DFT results

TaMoIr3Co3 [Amm2] by MACE-MPA-0 (machine-learned potential) -> average volume per atom 13.5 Å3/atom
Na3Li3CoO4 [P63mc] by r²SCAN -> magnetic moment per atom 0.27 Bohr magnetons per atom
ordered Ba0.5Sr0.5ZrO3 [Pmm2, No. 25], -0.75% (001) biaxial strain by MACE-MPA-0 (machine-learned potential) -> energy relative to the unstrained structure 1.635 meV atom⁻¹, mean in-plane stress σ_∥ (positive = tensile) -2.305 GPa
Cd3SeTe2 [P3m1, No. 156], external pressure of 6 GPa by PBEsol+D3(BJ) -> average volume per atom 27.9 Å3/atom